DFT results

Task: estimate the LAK on r2SCAN geometries result for an O atom (bonded to 2 Ga and 1 Zn; 3.66 Å from the defect) at interstitial H (charge -1; as a hydroxyl; nearest metals Zn at 2.3 Å, In at 2.4 Å, Zn at 2.4 Å, Zn at 2.5 Å and Zn at 2.8 Å) in amorphous InGaZnO4 (remark: such values missed their lab check; a learned potential made the glass; it may ionize in a larger cell; metals trap two of the electrons, and in HSE06 such forms are almost never as stable as charge +1; includes a lasting rearrangement of the glass).
Answer: NQCC C_Q for ¹⁷O 4.48 MHz